First-principles data

gas-phase reaction Al(CH3CH(CH2)CH3)2Br → Al(CH3CH(CH2)CH3)Br + CH3CH(CH2)CH3 | CCSD(T)//PBE0-D3(BJ) (remark: not checked against measurements) | enthalpy change for the reaction at 298 K: 328.4 kJ mol⁻¹
gas-phase reaction WOCl3 → WOCl2 + Cl | rev-vdW-DF2//PBE0-D3(BJ) (remark: a ground state's spin is unsure) | enthalpy change for the reaction at 298 K: 382.9 kJ mol⁻¹
the gas-phase ligand exchange Ni(tmeda)Cl2 + Si2H6 → NiH(tmeda)Cl + SiH3SiH2Cl, tmeda: tetramethylethylenediamine | PW6B95-D3(BJ)//ωB97X-D3(BJ) (remark: not checked against measurements; a ground state's spin is unsure) | molar reaction enthalpy ΔrH at T = 298 K: 86.1 kJ mol⁻¹
gas-phase oxygen transfer Rh(acac)(CO) + N2O → RhO(acac)(CO) + N2, acac: acetylacetonate | ωB97M-V//ωB97X-D3(BJ) (remark: this method missed its lab check on transition metals' reaction enthalpies) | molar reaction enthalpy ΔrH at T = 298 K: -149.2 kJ mol⁻¹ | ΔGr at 1 bar and 100 °C: -152.3 kJ mol⁻¹ | ΔGr at 1 bar and 200 °C: -153.2 kJ mol⁻¹ | ΔGr at 1 bar and 300 °C: -154.2 kJ mol⁻¹ | ΔGr at 1 bar and 400 °C: -155.3 kJ mol⁻¹
gas-phase reaction Rh(Me-amd)(CO)2 + H2 → RhH(CO)2 + HMe-amd, Me-amd: N,N'-dimethylacetamidinato | ωB97M-V//PBE0-D3(BJ) (remark: not checked against measurements) | ΔH(298 K) of reaction: 114.4 kJ mol⁻¹ | Gibbs free energy change of the reaction at 298 K and 1 bar: 94 kJ mol⁻¹ | Gibbs free energy change of the reaction at 500 K and 1 bar: 77 kJ mol⁻¹ | Gibbs free energy change of the reaction at 700 K and 1 bar: 62 kJ mol⁻¹
the gas-phase reaction BCl2(NEtMe) → BCl2(NHMe) + C2H4 | r2SCAN-D4//PBE0-D3(BJ) (remark: not checked against measurements) | ΔH(298 K) of reaction: 82.5 kJ mol⁻¹
homogeneous gas reaction MoO2Br2 + SiH4 → MoH(O)(SiH3O)Br2 (addition route) | r2SCAN-D4//ωB97X-D3(BJ) (remark: not checked against measurements) | molar reaction enthalpy ΔrH at T = 298 K: -35.3 kJ mol⁻¹
the gas-phase reaction MoOF4 + Si(NH2)3 → MoOF3 + SiF(NH2)3, second reactant: a molecular model of a K centre, which is a threefold Si with an unpaired electron; surface modeled: silicon nitride | PBE0-D3(BJ)//ωB97X-D3(BJ) (remark: not checked against measurements; the pair has a much lower bound form, so the molecule may stay on the site instead) | molar reaction enthalpy ΔrH at T = 298 K: -241.0 kJ mol⁻¹